Computed values

[r2SCAN+rVV10] Sc3GeTe2 (space group Fddd): bulk modulus K = 73 GPa
[r2SCAN+rVV10] Gd2AgSi3 (space group Imm2): magnetization M = 0.00 μ_B/atom